Computed values

Formula  Symmetry  System  Functional  Remark  Result
iron (Fe)  Im-3m  cleavage along a (110) plane doped with Sb at Fe sites, 4.55 Sb per nm² or 1 per 4 primitive cells of the plane, neutral cell, cut between atomic planes 1.97 Å apart  r2SCAN on rescaled PBEsol geometries  not checked against measurements  change in rigid work of separation per Sb atom relative to the pure crystal -1.59 eV; ideal cleavage strength (rigid separation, estimated at the opening where the PBEsol stress peaks) 27.9 GPa; relative change in cohesive strength vs. the pure crystal (estimated at the separation where the PBEsol traction peaks) -15.6 %
amorphous In-Ga-Zn-O (In:Ga:Zn = 4:1:1)  -  Ga atom (bonded to 4 O; 2.99 Å from the defect) at an O vacancy holding two H (charge 0; as two H on metals; the missing O was bonded to 2 In, 1 Ga and 1 Zn; nearest metals Ga at 2.0 Å, In at 2.4 Å, Zn at 2.4 Å, In at 2.5 Å and In at 3.2 Å)  HSE06 on r2SCAN geometries  such values missed their lab check; a learned potential made the glass  ⁷¹Ga quadrupole coupling constant (C_Q) 14.9 MHz
H-covered 3C-SiC(001)-2×1  -  band of the bend of SiH bonded to two C and Si (the lower in wavenumber of 2 such; one mode per cell) at the reacting site after the step CH3(g) + H* → CH4(g) (at a surface Si atom), 1.5 nm² cell  DFT-PBEsol  not checked against measurements; the product may have lower forms; less sure, as it couples to atoms that were held  IIR per cell (E ⊥ surface) 0.1 km/mol
gaseous GaMe2(SiCl3)  -  name: dimethyl(trichlorosilyl)gallium  ωB97X-D3(BJ)  -  r(Ga-C) (center to ligand) 1.960 Å; Ga–Si separation 2.402 Å; C-Ga-C bond angle 127 degrees; smallest angle subtended at gallium by its carbon and silicon neighbours 116 degrees; maximum bond angle θ(C-Ga-Si) 117 degrees
amorphous Si3N4 with 4.3 NH2 and 4.3 NH per nm²  -  F atom (bonded to Si of the surface; accepting an H bond from F) of reacted NF3 (split into N2 (with N from the slab, with no bond to the surface), 2 × F (on Si) and HF (with H from the slab, with no bond to the surface)), coverage 0.86 per nm²  HSE06 ΔSCF on r2SCAN+rVV10 geometries  not checked against measurements; one small patch, and a learned potential made the glass; the surface is metastable, as it has a lower form; other products may be lower  F 1s CLS vs. N-bonded F in gas-phase NF3 -5.87 eV
amorphous In-Zn oxide (In:Zn = 5:1)  -  In atom (bonded to 5 O; 2.67 Å from the defect) at an O vacancy (charge +2; the missing O was bonded to 4 In; nearest metals In at 2.3 Å, In at 2.5 Å, In at 2.6 Å, In at 2.7 Å and Zn at 3.2 Å)  DFT-r2SCAN  such values missed their lab check, which had only other elements; a learned potential made the glass  C_Q (e²qQ/h) of ¹¹⁵In 311 MHz; asymmetry parameter η of the electric field gradient tensor 0.36
decomposition of the HCl adsorbate to Cl and H adatoms on mixed Al/Ni-terminated NiAl(110)  -  -  harmonic transition-state theory on rev-vdW-DF2  this method missed its lab check on barriers  log10 of the forward rate constant in s⁻¹ at 200 °C 11.6; log10 of the forward rate constant in s⁻¹ at 300 °C 11.8; log10 of the forward rate constant in s⁻¹ at 400 °C 11.9; log10 of the reverse reaction rate per site in s⁻¹ at unit coverages and 300 °C 3.3; log10 of the reactive uptake coefficient per gas-surface collision at T = 300 °C -0.4
gas-phase reaction CaCp2 + H2O → CaCp(OH) + CpH  -  -  ωB97M-V//PBE0-D3(BJ)  not checked against measurements; the saddle lies below the separated products; the barrier from the reactants' complex may be much higher  apparent enthalpy barrier of the single step at 298 K, relative to infinitely separated reactants 24.7 kJ mol⁻¹; single-step activation free energy from separated reactants at 298 K and 1 bar 64 kJ mol⁻¹; single-step activation free energy from separated reactants at 500 K and 1 bar 92 kJ mol⁻¹; single-step activation free energy from separated reactants at 700 K and 1 bar 119 kJ mol⁻¹
PZT 50/50 (Pb2ZrTiO6)  R3m  arsenic on the zirconium site  DD-RSH-CAM  this method missed its lab check  ε(1-/1+) − Ev 2.26 eV; Ec − ε(1-/1+) 2.13 eV
a-TiO2 with a surface OH coverage of 4.1 per nm²  -  reaction O-[C6H11]* + Hf(NMe2)4 → O-Hf(NMe2)3* + [C6H11]NMe2 (Hf(NMe2)4 = tetrakis(dimethylamido)hafnium) at a full inhibitor layer of 3-hexyne (bound by hexyne + H* → C6H11*; 2.7 per nm²), 1.46 nm² cell, gas at 10 Pa  transition-state theory on r2SCAN+rVV10  not checked against measurements; one patch of a glass that a learned potential made; with estimated vibrations  log10 of the forward prefactor in s⁻¹ at 250 °C, with the adsorbed state as the initial state 8.8; common logarithm of the forward reaction rate coefficient (per second, from the adsorbed state) at 250 °C 1.1
amorphous In-Ga-Zn-O (In:Ga:Zn = 1:1:4)  -  O atom (bonded to 4 Zn; 2.61 Å from the defect) at interstitial H (charge -1; as H on metal; nearest metals Ga at 1.6 Å, Zn at 2.6 Å, Zn at 2.9 Å, Zn at 3.0 Å and Zn at 3.0 Å)  HSE06 on r2SCAN geometries  such values missed their lab check; a learned potential made the glass; usually not the lowest form at this charge; the sign means little, as η is near 1  ¹⁷O quadrupolar coupling constant C_Q 2.89 MHz
gas-phase reaction MoO2Cl2 → MoOCl2 + O  -  -  ωB97M(2)//PBE0-D3(BJ)  not checked against measurements  bond dissociation enthalpy at 298 K 609.4 kJ mol⁻¹